First-principles data

* earliest intermediate in F⁻ cleavage of Si–O in the SiO₂ model cluster SiF₃–OSi(OH)₃ (aqueous), 1 further explicit water, etchant at 1 mol/L, associative path; at this point: adduct: B3LYP-D4/C-PCM length of the Si–O bond to the leaving group 1.645 Å
* Ta₄N₅ [I4/m], F bound to the Ta vacancy, 2 Ta and 3 N around the F atom, energy to form the vacancy counted, F₂ gas as the F source, removed Ta placed in a pure Ta reservoir: r2SCAN meta-GGA (remark: not checked against measurements) dissolution energy neglecting zero-point vibrations 0.89 eV, heat of solution with zero-point correction 0.94 eV
* BAs [F-43m], in uniaxial strain normal to (100), lateral lattice held: r2SCAN meta-GGA B-As bond length (most elongated bond of this type) under a tensile strain of 15% 2.181 Å, B-As bond length (most elongated bond of this type) under a tensile strain of 18% 2.204 Å, B-As bond length (most elongated bond of this type) under a tensile strain of 21% 2.227 Å, B-As bond length (most elongated bond of this type) under a tensile strain of 24% 2.250 Å, B-As bond length (most elongated bond of this type) under a tensile strain of 27% 2.274 Å, B-As bond length (most elongated bond of this type) under a tensile strain of 30% 2.298 Å
* the aqueous cleavage of the Si-O bond of Si(OH)3-OH by acid hydrolysis with H3O⁺, 6 further explicit waters, etchant at 1 mol/L, associative path: ωB97M-V/SMD//B3LYP-D4 (remark: this method missed its lab check; probably too high, as the hydronium must stay beside the bond) electronic energy of the exit-channel complex relative to the separated-reactant asymptote -50.8 kJ/mol
* the aqueous cleavage of the Si-H bond of SiH(NH2)2-H (a cluster model of hydrogen-rich nitride or polysilazane) by F⁻, 3 further explicit waters, etchant at 1 mol/L, associative path: r²SCAN-D4/SMD//B3LYP-D4 (remark: this method missed its lab check) Gibbs free energy of intermediate 3 (bond cleaved, new group on the central atom) relative to the separated reactants at 25 °C 14.4 kJ/mol, ΔG(separated reactants → TS4) at 25 °C (H transfer with Si–N bond breaking) 15.3 kJ/mol, Gibbs free energy change from the separated reactants to the product complex at 25 °C -60.7 kJ/mol
* α-aluminium oxide [R3̄c], Sc_Al, net magnetization 0 μB (q = 0), 1 μB (q = -1): HISS + one-dimensional multiphonon theory with HSE06 coupling (remark: the carrier changes its orbital on the way; from an extrapolated curve; such values missed their lab check badly, and real capture can be far faster) direct multiphonon-emission cross section for conduction-band electron capture at 300 K, q = 0 2.2e-14 cm²
* COOH adsorbed on Ru(0001) already carrying 11.8 F adatoms per square nanometre, slab area 1.02 × 10⁻¹⁴ cm² per cell: rev-vdW-DF2 (remark: this method missed its lab check on clean surfaces) formation energy E_f with respect to gaseous H₂O, CH₄ and H₂ 1.70 eV, change in adsorption energy relative to the clean surface (positive = weaker binding) 0.69 eV
* N dangling bond (backed by two Si) with added H near the interface of SiO2 on Si3N4 (model 2), distance from interface 1 into the amorphous Si₃N₄: 5.1 Å: HISS (remark: one site in one model; a lower structure may be missing; not checked against measurements) defect passivation energy, H₂ molecule reference, mid-gap Fermi level of amorphous Si₃N₄ (negative = energy released) -1.74 eV
* cadmium(II) telluride, (Vac_Cd + Vac_Te) complex, charge +2, atom: Te with 1 Te at 2.81 Å and 2 Cd at 2.86 to 2.91 Å, 2.2 Å from the defect: r2SCAN meta-GGA ground-state Bader charge of Te -0.29 e, Δq_Bader(Te) relative to the pristine bulk 0.31 e
* gaseous SbMe2(OiPr), name: isopropoxodimethylantimony: r²SCAN-D4//ωB97X-D3(BJ) (remark: not checked against measurements; the ion is at best metastable) adiabatic electron affinity Eea -0.06 eV, VDE (anion) 0.52 eV
* rhombohedral lanthanum aluminum oxide [R3̄c], migration of the vanadium interstitial, path: the lowest for long-range travel along one line, charge +2: DFT (PBEsol) (remark: not checked against measurements) diffusion energy barrier 0.94 eV
* the reaction Si3H8* → SiH3SiH2SiH2* + H* on Ni/Si-terminated NiSi(111) precovered with 1.9 (EtCp) per nm², 1.54 nm² cell: RPBE//rev-vdW-DF2 (remark: a lower path, on which other bonds change too, may exist; the clean surface's value is doubtful; the clean surface's cell may differ in width) ΔETS relative to the clean surface (gas-phase reference for both) 1.09 eV